Simulation summary

Crystal & Symmetry & System & Method & Remark & Result \\
\hline
LaPt5 & P6/mmm & - & DFT (PBE) & - & electronic DOS in a window of about ±0.4 eV centered on the Fermi energy 0.634 states/eV per atom \\
diplatinum silicide & Fmmm & +1.2% biaxial strain in the (110) plane & DFT (PBE) & doubtful & electronic DOS in a window of about ±0.4 eV centered on the Fermi energy 0.280 states/eV per atom \\
Ti3Co3Ge2Si & P-6 & - & DFT (PBE) & - & electronic DOS in a window of about ±0.4 eV centered on the Fermi energy 0.744 states/eV per atom \\
Cu2LiP2 & I4/mmm & S_P center, S doping level: 25% & LAK & - & electronic DOS in a window of about ±0.4 eV centered on the Fermi energy 0.192 states/eV per atom \\
InP4Y3 & Pm-3m & - & SCAN & - & electronic DOS in a window of about ±0.4 eV centered on the Fermi energy 0.181 states/eV per atom \\
Mo3Te8Ti & Pm & Bi_Te center (site 3 of 8), Bi doping level: 6.25% & r2SCAN+D3(BJ) & - & electronic DOS in a window of about ±0.4 eV centered on the Fermi energy 0.467 states/eV per atom \\
rhombohedral bismuth & - & - & DFT (PBE) & - & electronic DOS in a window of about ±0.4 eV centered on the Fermi energy 0.250 states/eV per atom \\
Co2HfSi2 & I4/mmm & Ge_Si center, 1-in-10 replacement & DFT (PBEsol) & - & electronic DOS in a window of about ±0.4 eV centered on the Fermi energy 0.558 states/eV per atom \\
NbO8Ti2Zr & C222 & - & DFT-LDA & - & electronic DOS in a window of about ±0.4 eV centered on the Fermi energy 0.334 states/eV per atom; highest spin magnetic moment among all atomic sites 0.000 μB \\
W3Mo5N8 & Pm & neutral W-on-Mo antisite (site 2 of 5), 32-atom cell & r2SCAN+rVV10 & - & electronic DOS in a window of about ±0.4 eV centered on the Fermi energy 0.367 states/eV per atom \\
Ba2NbO6Ti & P4/mmm & Cs_Ba center, 1-in-6 replacement & DFT (PBEsol) & - & electronic DOS in a window of about ±0.4 eV centered on the Fermi energy 0.174 states/eV per atom \\
actinium dihydride & Fm-3m & - & DFT (PBEsol) & - & electronic DOS in a window of about ±0.4 eV centered on the Fermi energy 0.289 states/eV per atom \\
Nb2CAs MAX phase & P63/mmc & neutral As vacancy, 32-atom cell & r2SCAN meta-GGA & - & electronic DOS in a window of about ±0.4 eV centered on the Fermi energy 0.379 states/eV per atom \\
tetragonal tungsten disilicide & I4/mmm & neutral H_i center, biaxially strained by +1% in the (001) plane, cell of 27 atoms & DFT (PBE) & - & electronic DOS in a window of about ±0.4 eV centered on the Fermi energy 0.150 states/eV per atom \\
A15 IrV3 & - & Ni_Ir center, Ni doping level: 12.5% & r2SCAN meta-GGA & - & electronic DOS in a window of about ±0.4 eV centered on the Fermi energy 0.789 states/eV per atom \\
Ag2Co2AlGaO6 & Pmm2 & - & DFT (PBE) & not the ground state & electronic DOS in a window of about ±0.4 eV centered on the Fermi energy 0.349 states/eV per atom; spin polarisation of the electronic states near the Fermi level -89.82 %; highest spin magnetic moment among all atomic sites 2.380 μB \\
Al8Mo3 & C2/m & - & r2SCAN+D3(BJ)-ATM & - & electronic DOS in a window of about ±0.4 eV centered on the Fermi energy 0.161 states/eV per atom \\
HfO5W & Pm & N_O center (site 2 of 5), N doping level: 20% & PW91 & doubtful & electronic DOS in a window of about ±0.4 eV centered on the Fermi energy 0.565 states/eV per atom \\
NbMoS4 & Pmma & Ta substituting for Nb, 1 in 4 & GFN1-xTB (tight binding) & - & electronic DOS in a window of about ±0.4 eV centered on the Fermi energy 0.564 states/eV per atom \\
SeS & P4/mmm & - & r2SCAN+rVV10 & - & electronic DOS in a window of about ±0.4 eV centered on the Fermi energy 0.497 states/eV per atom \\
Hf3N4Zr & Cm & - & DFT (PBEsol) & - & electronic DOS in a window of about ±0.4 eV centered on the Fermi energy 0.250 states/eV per atom \\
CGeSi4 & P3m1 & Bi_Ge center, 1-in-4 replacement & DFT (PBEsol) & - & electronic DOS in a window of about ±0.4 eV centered on the Fermi energy 0.215 states/eV per atom \\
TaC & P63mc & neutral Ta vacancy (site 2 of 2), 32-atom cell & DFT (PBEsol) & - & electronic DOS in a window of about ±0.4 eV centered on the Fermi energy 0.371 states/eV per atom \\
CrTiHfN3 & Imm2 & neutral Cr vacancy, 30-atom cell & r2SCAN+rVV10 & - & electronic DOS in a window of about ±0.4 eV centered on the Fermi energy 0.287 states/eV per atom; spin polarisation of the electronic states near the Fermi level -11.42 %; total spin magnetic moment of the cell 8.805 μB; highest spin magnetic moment among all atomic sites 2.330 μB \\
AlIn3N2P2 & Cmm2 & Hg_In center (site 2 of 2), Hg doping level: 16.7% & vdW-DF2 & - & electronic DOS in a window of about ±0.4 eV centered on the Fermi energy 0.159 states/eV per atom \\
Hf5TiN6 & P-3m1 & - & RPBE & - & electronic DOS in a window of about ±0.4 eV centered on the Fermi energy 0.334 states/eV per atom; modulus of rigidity (Hill average) 151.7 GPa; Hill-averaged Young's modulus 377.6 GPa; elastic modulus C11 435.9 GPa; elastic modulus C12 133.8 GPa; elastic modulus C13 167.6 GPa \\
Al5As6In & P-3m1 & Ge_As center (site 2 of 3), 1-in-18 replacement & DFT (PBE) & - & electronic DOS in a window of about ±0.4 eV centered on the Fermi energy 0.327 states/eV per atom \\
AuCu3-type In3Y & - & - & DFT (PBE) & - & electronic DOS in a window of about ±0.4 eV centered on the Fermi energy 0.431 states/eV per atom \\
Ag2AlCu2 & R3m & Si_Al center, Si doping level: 14.3% & DFT (PBEsol) & - & electronic DOS in a window of about ±0.4 eV centered on the Fermi energy 0.297 states/eV per atom \\
scandium trialuminide & P4/mmm & Ge_Al center (site 1 of 2), doped with 16.7% germanium and biaxially strained by -1.5% in the (001) plane & RPBE & - & electronic DOS in a window of about ±0.4 eV centered on the Fermi energy 0.426 states/eV per atom \\
S3SeTiZr & P3m1 & - & r2SCAN meta-GGA & - & electronic DOS in a window of about ±0.4 eV centered on the Fermi energy 0.201 states/eV per atom \\
CHfN3Ti3 & R3m & neutral V_N center (site 3 of 3), biaxially strained by +4.5% in the (0001) plane, cell of 32 atoms & r2SCAN meta-GGA & - & electronic DOS in a window of about ±0.4 eV centered on the Fermi energy 0.369 states/eV per atom \\